Simulation summary

Formula	Symmetry	Method	Result
Mn$_2$O(BO$_3$)	P2$_1$/c	r²SCAN+U	hole effective mass m$_h$* at 17° from [100] 3.8 mₑ; effective hole mass along a direction tilted 17° from the normal to the a–b plane 7.8 mₑ
In2CrSbO8	Cmmm	r²SCAN+U shifted to the HSE06 gap	n$_a$(589 nm) 3.54; refractive index at 589 nm for light polarized along b 2.50; refractive index for 589 nm light polarised parallel to the c-axis 3.08